Simulation summary

B3LYP-D4/C-PCM gives the second transition state in the aqueous oxidation of the Si-H bond of Si(SiH3)2F-H (a cluster model of silicon) by HO2⁻ (3 further explicit waters, etchant at 1 mol/L, multistep oxidation; at this point: H-O forms, Si-H breaks, O-O breaks and H transfer) a distance between the central Si and the leaving H of 1.621 angstrom and an imaginary frequency magnitude of 720 1/cm. ωB97X-D3(BJ) gives the transition state for gas-phase ligand exchange between SiH<sub>3</sub>N(CH<sub>3</sub>)<sub>2</sub> and SiCl<sub>4</sub> to give SiH<sub>2</sub>ClN(CH<sub>3</sub>)<sub>2</sub> and SiHCl<sub>3</sub> (on the S = 0 spin surface) an interatomic distance R(Si-H) of the incipient bond of 1.58 angstrom and a Mayer's bond order for the nascent silicon-hydrogen bond of 0.55. ωB97X-D3(BJ) gives gaseous SiHClI2⁺ (doublet, rearranged, cation of: chlorodiiodosilane) a R_Si–H of 1.463 angstrom, a R_Si–Cl of 1.982 angstrom and a smallest Si–I separation of 2.435 angstrom. B3LYP-D4/C-PCM predicts that the second transition state in the aqueous oxidation of the Si-H bond of SiH(SiH3)2-H (a cluster model of silicon) by ClO⁻ (3 further explicit waters, etchant at 1 mol/L, multistep oxidation; at this point: H-O forms, Si-H breaks and O-Cl breaks) has a distance between the central Si and the leaving H of 1.570 angstrom and an imaginary frequency magnitude of 462 1/cm. B3LYP-D4/C-PCM gives the first transition state in the aqueous cleavage of the Si-H bond of Si(BH3⁻)(SiH3)(OH)-H (a cluster model of silicon with boron) by OH⁻ (3 further explicit waters, etchant at 1 mol/L, associative path; at this point: Si-O forms) (remark: continuum solvation is poor at so high a charge) a distance between the central Si and the leaving H of 1.496 angstrom, an imaginary frequency magnitude of 75 1/cm, a silicon–oxygen separation along the forming bond of 2.240 angstrom and an entering group–reaction centre–leaving group angle of 77 °. B3LYP-D4/C-PCM gives the second transition state in the aqueous cleavage of the Si-H bond of Si(SiH3)(OH)2-H (a cluster model of silicon) by F⁻ (3 further explicit waters, etchant at 1 mol/L, associative path; at this point: Si-H breaks) a distance between the central Si and the leaving H of 2.531 angstrom and an imaginary frequency magnitude of 209 1/cm. ωB97X-D3(BJ) predicts that gaseous SiHClI2 (name: chlorodiiodosilane) has a R_Si–H of 1.469 angstrom, a R_Si–Cl of 2.035 angstrom, a centre-to-ligand Si–I distance of 2.398 angstrom, a Cl–Si–H angle of 109 °, a smallest Cl–Si–I bond angle of 109 ° and a largest angle subtended at Si by Cl and I of 110 °. B3LYP-D4/C-PCM gives the second transition state in the aqueous oxidation of the Si-H bond of SiH(GeH3)2-H (a cluster model of SiGe) by H2O2 (3 further explicit waters, etchant at 1 mol/L, multistep oxidation; at this point: H-O forms, Si-H breaks and O-O breaks) a distance between the central Si and the leaving H of 1.545 angstrom and an imaginary frequency magnitude of 552 1/cm. B3LYP-D4/C-PCM gives the intermediate in the aqueous cleavage of the Si-H bond of Si(GeH3)3-H (a cluster model of SiGe) by HF2⁻ (3 further explicit waters, etchant at 1 mol/L, associative path; at this point: adduct) a distance between the central Si and the leaving H of 1.490 angstrom, a new Si–F bond length of 1.867 angstrom and an angle between the newly formed bond and the leaving-group bond of 87 °. B3LYP-D4/C-PCM gives the third transition state in the aqueous cleavage of the Si-H bond of Si(GeH3)(SiH3)(OH)-H (a cluster model of SiGe) by F⁻ (3 further explicit waters, etchant at 1 mol/L, associative path; at this point: 2 H transfers) a distance between the central Si and the leaving H of 4.335 angstrom and an imaginary frequency magnitude of 1219 1/cm. B3LYP-D4/C-PCM gives the second transition state in the aqueous cleavage of the Si-H bond of Si(GeH3)2(SiH3)-H (a cluster model of SiGe) by OH⁻ (3 further explicit waters, etchant at 1 mol/L, associative path; at this point: Si-H breaks) a distance between the central Si and the leaving H of 2.296 angstrom and an imaginary frequency magnitude of 158 1/cm. ωB97X-D3(BJ) predicts that the gas-phase oxidative addition Ru(C2H5)Cp(CO) + SiH2Cl2 → RuH(SiHCl2)(C2H5)Cp(CO) (remark: the bond is only partly broken in the product) has a r_Si–H (broken bond, product geometry) of 1.91 angstrom, a Mayer bond order between the formerly bonded Si and H atoms in the product of 0.28, a length of the newly formed Ru–Si bond in the product of 2.31 angstrom, a BO_Mayer(Ru–Si) of the new bond in the product of 0.85, a length of the newly formed Ru–H bond in the product of 1.60 angstrom and a BO_Mayer(Ru–H) of the new bond in the product of 0.62. B3LYP-D4/C-PCM gives the second transition state in the aqueous cleavage of the Si-H bond of SiH(GeH3)F-H (a cluster model of SiGe) by HF2⁻ (3 further explicit waters, etchant at 1 mol/L, associative path; at this point: Si-H breaks and H transfer) a distance between the central Si and the leaving H of 1.874 angstrom and an imaginary frequency magnitude of 534 1/cm. B3LYP-D4/C-PCM predicts that the second transition state in the aqueous cleavage of the Si-H bond of Si(SiH3)(PH2)(OH)-H (a cluster model of silicon with phosphorus) by OH⁻ (3 further explicit waters, etchant at 1 mol/L, associative path; at this point: Si-H breaks) has a distance between the central Si and the leaving H of 2.198 angstrom and an imaginary frequency magnitude of 300 1/cm. B3LYP-D4/C-PCM predicts that the first intermediate in the aqueous cleavage of the Si-H bond of SiH-H on an edge of a ten-atom cage cut from silicon and capped with H, as on a (100) face (a cluster model of silicon) by OH⁻ (3 further explicit waters, etchant at 1 mol/L, associative path; at this point: adduct) has a distance between the central Si and the leaving H of 1.484 angstrom, a new Si–O bond length of 1.767 angstrom and an angle between the newly formed bond and the leaving-group bond of 100 °. ωB97X-D3(BJ) gives the gas-phase reaction SiHCl<sub>3</sub> + H<sub>2</sub>O<sub>2</sub> → SiCl<sub>3</sub>OOH + H<sub>2</sub> a r(Si–H) of the reacting bond in the first reactant of 1.47 angstrom, a Mayer bond index for the Si-H bond that reacts in the first reactant of 0.94, a Si partial charge in the first reactant (Hirshfeld scheme) of 0.35 e, a reacting H-O bond distance in reactant 2 of 0.97 angstrom and a Mayer bond index for the H-O bond that reacts in the second reactant of 0.98.